First-principles data

Li3FeN2 in Cm (anion: N) was studied in r2SCAN, where its energy of hydrolysis to NH3 equals -2.33 eV per H₂O.